Calculated properties

crystal	space group	functional	calculated band gap [eV]
rhombohedral ScMg₂SbO₆	#146	r2SCAN	4.25
orthorhombic In₄SeS₅	#59	r2SCANh	1.39
tetragonal Ga₂GeS	#122	DD-RSH-CAM with spin-orbit coupling	1.62
CdAl4As4S	R3m	DD-r2SCANH with spin-orbit coupling	2.45